Simulation summary

ordered Zn0.5Cd0.5Se in P-4m2, No. 115 | Stillinger-Weber (force field) (remark: doubtful: it includes the strain energy of another functional's geometry) | formation energy referenced to the P4/nmm phases of ZnSe and CdSe 483.0 meV atom⁻¹